Computed values

HSE06 ΔSCF on r2SCAN geometries gives the O_i–P_Ge pair in germanium (Ge) (at the measured lattice, charge +1, atom: Ge with 1 O at 1.84 Å and 3 Ge at 2.42 to 2.43 Å, 1.8 Å from the defect) (remark: such values missed their lab check; one k-point can split like atoms by about 0.3 eV; it made Ge-O's shifts about four times too small) a Ge 2p core-level shift (CLS) referenced to the ideal bulk crystal of 0.77 eV.